Calculated properties

clean Cu(100), ordered monolayer of the phosphonic acid C18H39O3P (R-PO(OH)2 → RPO3H* + ½ H2, R = octadecyl), grafting density 4.51 molecules/nm², 2 per simulation cell | r²SCAN+rVV10 on rev-vdW-DF2 geometries (remark: not checked against measurements) | grafting energy per molecule from the vapour onto the ungrafted surface (favourable when negative) -3.55 eV | WF of the uncoated surface 4.65 eV